Calculated properties

(2×2)-O/Ru(0001) (0.25 ML, hcp hollow), surface Ru atom (bonded to O and 9 Ru, and to Zn of the adsorbate; 1.2 Å below the adsorbate-free surface's top heavy atom) beside intact adsorbed ZnEt2, adsorbate coverage of 0.57 per nm²
functional: r2SCAN+rVV10
remark: at best metastable, as a reacted form is lower
bond length d(Ru-O): 2.03 Å
min. Ru-Ru bond distance: 2.54 Å
max. Ru-Ru bond distance: 2.86 Å
surface–adsorbate Ru–Zn bond length: 2.95 Å